Calculated properties

* an O vacancy near the interface of HfO2/SiO2 on Si(001), 0.9 Å into the amorphous SiO2 from interface 4, the lower (001) face of Si against SiO2, at a site bonded to 2 Si: hybrid DFT (HSE06) (remark: one site in one model; a metastable level; not converged with the cell's size; this method missed its lab check) transition level above valence band of Si (+2/+1) 0.29 eV, transition level below conduction band of Si (+2/+1) 0.84 eV, transition level above valence band of amorphous HfO2 (+2/+1) 3.50 eV, transition level below conduction band of amorphous HfO2 (+2/+1) 2.05 eV, transition level above valence band of amorphous SiO2 (+2/+1) 4.08 eV, transition level below conduction band of amorphous SiO2 (+2/+1) 3.40 eV